Formula  Symmetry  Case  Theory  Calculated band gap [eV]
La3Pd2Au3(010) slab  Cmcm  slab thickness = 10.5 Å  HISS  0.00
Na2LiBa3SbBi2  Amm2  -  HSE06  1.19